Calculated properties

DFT-PBEsol gives a (101)-oriented surface of tetragonal intermetallic Ti2Co2Pd (P4/mbm) (7.9-Å-thick slab) a workfunction of 4.00 eV.
SG4 predicts that a (010)-oriented surface of orthorhombic intermetallic SrLa5Au6 (Cmmm) (7.9-Å-thick slab) has a workfunction of 2.75 eV.
DFT (r2SCAN) gives the (11-20) surface of Sc4Pt2AuAg (R-3m) (7.0 Å film) a workfunction of 3.60 eV.
hybrid DFT (HSE06) predicts that a (10-10)-oriented surface of rhombohedral intermetallic Ti3Mo3Al2 (R32) (6.1-Å-thick slab) has a workfunction of 3.96 eV.
DFT (r2SCAN) predicts that a (110)-cut slab of Co2AlSi (cobalt aluminum silicide) (about 8 Å thick, orientation given in the ordered crystal's axes, with gallium in place of the outermost aluminum) (remark: doubtful) has a workfunction of 4.72 eV.
r²SCAN+SOC predicts that a (100)-oriented surface of monoclinic intermetallic TiTa2W2Mo4 (C2/m) (19.2-Å-thick slab) has a workfunction of 4.28 eV.
DFT-PBEsol gives a (10-10)-oriented surface of trigonal intermetallic Mg2MnPd3 (P-3m1) (7.6-Å-thick slab) (remark: not the ground state) a workfunction of 3.99 eV.
DFT (r2SCAN) gives a (10-11)-oriented surface of rhombohedral Fe3AlGe (iron aluminum germanide) (R-3m) (12.6-Å-thick slab) (remark: doubtful) a workfunction of 4.49 eV.